Simulation summary

| formula | space group | system | functional | remark | result |
|---|---|---|---|---|---|
| 4H-silicon carbide | P6_3mc, hexagonal | (V_Si–V_Si) defect complex, hk configuration on Si sites, total magnetic moment 6 μ_B for q = -2 and 5 μ_B for q = -3, metastable configuration for q = -2 and -3 | DFT-r2SCAN | the same atoms are lower as another defect; the pair isn't bound at some charges; this method missed its lab check | transition level ε(−2/−3) measured from the VBM 2.29 eV; transition level ε(−2/−3) measured down from the CBM 0.31 eV |
| HfO2 | Pca21 | Si on Hf's site next to Si on Hf's site, in its lowest form at each charge | DD-r2SCAN | its two charges lie on unlike sites or axes; not checked against measurements | transition level ε(0/−2) measured from the VBM 5.07 eV; pressure derivative of the (0/-2) level position above the valence-band maximum 59 meV/GPa; d(EC − ET)/dp, 0/-2 level -47 meV/GPa |
| alpha-aluminum trifluoride | R-3c, rhombohedral | Mo_Al | G₀W₀@r2SCAN + r2SCAN relaxation energies | less sure for a partly filled d or f shell; an unsure finite-size correction; the carriers may be the host's own; a charge may not be stable; the host's gap may be too narrow; a doubtful quasiparticle; not converged with the cell's size; not checked against measurements | transition level ε(+3/+2) measured from the VBM 1.94 eV |
| wurtzite AlN | P63mc | Sn on Al's site, in its lowest form at each charge | DD-r2SCAN | not checked against measurements | transition level ε(+1/−1) measured from the VBM 5.15 eV; pressure derivative of the (+1/-1) level position above the valence-band maximum 21 meV/GPa; d(EC − ET)/dp, +1/-1 level 23 meV/GPa |
| isolated W adatom on an unsupported WSi2N4 monolayer | - | - | rev-vdW-DF2 | such values missed their lab check | transition level ε(+1/0) measured from the VBM 0.73 eV; donor ionization energy (+1/0) 1.35 eV; vacuum-referenced (+1/0) charge transition level -4.62 eV; acceptor ionization energy (0/−1) 1.46 eV; transition level ε(0/−1) measured down from the CBM 0.61 eV; vacuum-referenced (0/-1) charge transition level -3.88 eV |
| wurtzite gallium(III) nitride | P6_3mc, hexagonal | (Li_Ga–V_N) defect complex, net magnetization 1 μB (q = 0), 0 μB (q = -1), metastable geometry for q = -1 | DFT-HSE06 | one charge is never the lowest (negative U) | acceptor ionization energy (0/−1) 1.23 eV; transition level ε(0/−1) measured down from the CBM 1.98 eV |
| ordered Hf0.5Zr0.5O2 | P2_1, monoclinic | B_Hf, alloy with ordered site occupancies | G₀W₀@r2SCAN + r2SCAN relaxation energies | the carriers may be the host's own; a charge may not be stable; the host's gap may be too narrow; the carriers probably lie mostly on the host's atoms; not converged with the cell's size; not checked against measurements | transition level ε(+3/+2) measured from the VBM 0.85 eV |
| monoclinic arsenic(III) selenide | P2_1/c, monoclinic | Ta_i | DFT-HSE06 | a lower state may be missing; spin-orbit coupling matters here, and is left out; less sure for a partly filled d or f shell; a charge may not be stable; this method missed its lab check | transition level ε(+4/+1) measured from the VBM 0.30 eV; transition level ε(+4/+1) measured down from the CBM 1.76 eV |
| rutile titania | P4_2/mnm, tetragonal | La_Ti | DFT-HSE06 | less sure for a partly filled d or f shell; the host's gap is unsure; not checked against measurements | transition level ε(+1/−1) measured from the VBM 1.00 eV; transition level ε(+1/−1) measured down from the CBM 2.41 eV |
| sinoite (disilicon dinitride oxide) | - | Zn_Si | DFT-HSE06 | a charge may not be stable; the host's gap may be too narrow | transition level ε(+2/+1) measured from the VBM 0.27 eV; transition level ε(+2/+1) measured down from the CBM 6.33 eV; transition level ε(+1/0) measured from the VBM 0.45 eV; donor ionization energy (+1/0) 6.15 eV |
| MgO (magnesia) | Fm-3m, cubic | Fe_i | DFT-HSE06 | a lower state may be missing; less sure for a partly filled d or f shell; the host's gap may be too narrow; this method missed its lab check | transition level ε(+3/+2) measured from the VBM 1.21 eV; transition level ε(+3/+2) measured down from the CBM 5.33 eV; transition level ε(+2/+1) measured from the VBM 3.49 eV; transition level ε(+2/+1) measured down from the CBM 3.05 eV; transition level ε(+1/0) measured from the VBM 5.39 eV; donor ionization energy (+1/0) 1.15 eV |
| Mn substitutional at the Hf site of freestanding single-layer 1T-HfSe2 | - | - | r2SCAN+rVV10 + spin-orbit coupling | such values missed their lab check | acceptor ionization energy (0/−1) 0.33 eV; transition level ε(0/−1) measured down from the CBM 0.45 eV; vacuum-referenced (0/-1) charge transition level -5.39 eV; transition level ε(−1/−2) measured from the VBM 0.85 eV; transition level ε(−1/−2) measured down from the CBM -0.07 eV; vacuum-referenced (-1/-2) charge transition level -4.86 eV |
| interstitial Ca in 42% H a-SiC:H | - | averaged over the lowest-energy site in each cell | PBEsol on r2SCAN geometries | not checked against measurements; the glass is a bond-switching model; a charge between them is left out, as it didn't stay on the guest | transition level ε(+2/0) measured from the VBM 0.97 eV |
| YAl3N4 | Cm | Mg on Al's site, an ordered alloy, on the 2a site with 4 N neighbours at a mean 1.95 Å | DD-RSH-CAM | this method missed its lab check | transition level ε(+1/−1) measured from the VBM 1.24 eV; transition level ε(+1/−1) measured down from the CBM 3.03 eV |
| molybdenum interstitial in amorphous HfSiO4 | - | averaged over the lowest-energy site in each cell | HSE06 on r2SCAN geometries | not checked against measurements; a learned potential made the glass; charge or spin leaves the guest in some cells | transition level ε(+1/0) measured from the VBM 4.47 eV |
| interstitial O in amorphous In-Ga-Zn oxide (In:Ga:Zn = 1:1:2) | - | at a site where it rests at charge 0 as a peroxide ion, with O bonded to In at 2.17 Å, Zn at 2.25 Å, In at 2.31 Å, and O bonded to Zn at 1.95 Å, In at 2.12 Å | DFT-HSE06 | a learned potential made the glass; not checked against measurements, and a related check on crystals missed; one site in one model | transition level ε(0/−2) measured from the VBM 1.27 eV |
| O_P in free-standing monolayer phosphorene | - | - | dielectric-dependent range-separated hybrid r2SCAN | such values missed their lab check | transition level ε(+1/0) measured from the VBM 0.22 eV; donor ionization energy (+1/0) 1.93 eV; vacuum-referenced (+1/0) charge transition level -5.54 eV; acceptor ionization energy (0/−1) 1.38 eV; transition level ε(0/−1) measured down from the CBM 0.77 eV; vacuum-referenced (0/-1) charge transition level -4.38 eV |
| zinc-blende ZnS | - | Sn_Zn, total spin moment of 1 μB in the +1 charge state and 0 μB in the 0 charge state | DD-r2SCAN | - | transition level ε(+1/0) measured from the VBM 2.10 eV; donor ionization energy (+1/0) 1.84 eV |
| silicon-I | - | Ag_Si, lowest formation energy configuration for each q | DFT-r2SCAN | the spin is unsure; one charge would lose its carrier to a band | transition level ε(−1/−2) measured from the VBM 0.93 eV; pressure derivative of the (-1/-2) level position above the valence-band maximum 4 meV/GPa; d(EC − ET)/dp, -1/-2 level -21 meV/GPa |
| t-zirconium oxide | - | Fe_i | DFT-HSE06 | a lower state may be missing; less sure for a partly filled d or f shell; an unsure finite-size correction; the host's gap may be too narrow; this method missed its lab check | transition level ε(+6/+5) measured from the VBM 1.80 eV; transition level ε(+6/+5) measured down from the CBM 3.94 eV |
| O interstitial in amorphous In-Ga-Zn-O (In:Ga:Zn = 2:1:2) | - | site forming a peroxide in charge state 0, one O bonded to Zn (1.95 Å) and In (2.14 Å), the other to two In (2.17 and 2.34 Å) | DFT-HSE06 | a learned potential made the glass; not checked against measurements, and a related check on crystals missed; one site in one model | transition level ε(0/−2) measured from the VBM 1.81 eV |
| Mo adatom on a freestanding h-BN monolayer | - | - | r2SCAN+rVV10 + spin-orbit coupling | the electrons may not be bound; such values missed their lab check | acceptor ionization energy (0/−1) 5.23 eV; vacuum-referenced (0/-1) charge transition level -0.81 eV |
| tetragonal lead titanium oxide | P4mm, tetragonal | P_O, at the 1b Wyckoff position with 1 Ti nearest neighbours, average distance 1.76 Å | DFT-HSE06 | an unsure finite-size correction; a lower state may be missing; the host's gap is unsure; not checked against measurements | transition level ε(+7/−1) measured from the VBM 1.72 eV; transition level ε(+7/−1) measured down from the CBM 1.42 eV |
| β-silicon nitride | - | Sb_Si, net magnetization 1 μB (q = 0), 0 μB (q = -1), metastable geometry for q = 0 | DFT-HSE06 | it has rearranged away from the named sites; one charge is never the lowest (negative U) | acceptor ionization energy (0/−1) 1.72 eV; transition level ε(0/−1) measured down from the CBM 4.05 eV |
| S_ads on free-standing monolayer puckered SnS | - | - | r2SCAN+rVV10 | one charge is never the lowest in HSE06 (negative U); such values missed their lab check | transition level ε(+1/0) measured from the VBM -0.14 eV; donor ionization energy (+1/0) 2.01 eV; vacuum-referenced (+1/0) charge transition level -5.10 eV; acceptor ionization energy (0/−1) 1.51 eV; transition level ε(0/−1) measured down from the CBM 0.36 eV; vacuum-referenced (0/-1) charge transition level -3.45 eV |
| wurtzite cadmium selenide | - | As_Cd | r2SCAN+rVV10 with HSE06 band edges + a polaron self-interaction correction | spin-orbit coupling matters here, and is left out | transition level ε(+1/0) measured from the VBM 1.44 eV; donor ionization energy (+1/0) 0.15 eV |
| α-aluminium oxide | R-3c, rhombohedral | Cr_Al | DD-RSH-CAM | less sure for a partly filled d or f shell; the host's gap may be too wide; this method missed its lab check | transition level ε(+1/0) measured from the VBM 1.89 eV; donor ionization energy (+1/0) 8.09 eV; acceptor ionization energy (0/−1) 6.90 eV; transition level ε(0/−1) measured down from the CBM 3.08 eV; transition level ε(−1/−2) measured from the VBM 9.35 eV; transition level ε(−1/−2) measured down from the CBM 0.63 eV |
| CuAu-ordered Ga0.5Al0.5As | - | Cr_Al, alloy with ordered site occupancies | r2SCAN with HSE06 band edges | less sure for a partly filled d or f shell; this method missed its lab check | transition level ε(+1/0) measured from the VBM 0.48 eV; donor ionization energy (+1/0) 1.37 eV; acceptor ionization energy (0/−1) 1.05 eV; transition level ε(0/−1) measured down from the CBM 0.80 eV |
| cubic indium sesquioxide | - | (N_O–H_i) defect complex, lowest formation energy configuration for each q | DD-r2SCAN | the pair may not be bound; not checked against measurements | transition level ε(+3/0) measured from the VBM 1.45 eV; pressure derivative of the (+3/0) level position above the valence-band maximum -19 meV/GPa; d(EC − ET)/dp, +3/0 level 55 meV/GPa |
| wurtzite indium(III) nitride | P6_3mc, hexagonal | Ce_In | DD-RSH-CAM + a hydrogenic model with r2SCAN's band mass | an unsure finite-size correction; less sure for a partly filled d or f shell; this method missed its lab check | transition level ε(+1/0) measured from the VBM 0.68 eV; donor ionization energy (+1/0) 0.00 eV |
| cuprite dicopper oxide | - | Li_i | r2SCAN with HSE06 band edges | a lower state may be missing; spin-orbit coupling matters here, and is left out; may be too deep; the carriers probably lie mostly on the host's atoms; only probably shallow | transition level ε(+1/0) measured from the VBM 1.87 eV; donor ionization energy (+1/0) 0.17 eV |
| α-quartz germanium oxide | - | N_O, lowest formation energy configuration for each q | DD-r2SCAN | not checked against measurements | acceptor ionization energy (0/−1) 4.95 eV; pressure derivative of the (0/-1) level position above the valence-band maximum -7 meV/GPa; d(EC − ET)/dp, 0/-1 level 54 meV/GPa |